Computed values

crystal; space group; system; theory; specific surface energy [J/m^2]
GeSi2C2Sn(11-20) surface; P3m1; 3.5 Å slab; DFT-PBE; 0.6
orthorhombic calcium dichloride(001) surface; Pnnm; 10.3 Å slab; optB88-vdW; 0.6